formula & symmetry & case & method & energy difference ΔE with respect to the unstrained lattice [meV/atom] & average in-plane stress (σxx + σyy)/2 (tensile > 0) [GPa] \\
\hline
Si2N2O (disilicon dinitride oxide) & Cmc21, No. 36 & -3% biaxial strain in the (001) plane & PET-OMat-S (machine-learned potential) & 19.86 & -8.287 \\